DFT-HSE06 predicts that the (110) surface of NiAu2 intermetallic (I4/mmm) (8.0 Å thick film) (remark: doubtful) has an electronic density of states near the Fermi level (within about 0.2 eV) of 0.522 states/eV per atom.
WC gives the (010) surface of tungsten boride W4B3 (C2/m) (7.7 Å thick film) an electronic density of states near the Fermi level (within about 0.2 eV) of 0.575 states/eV per atom.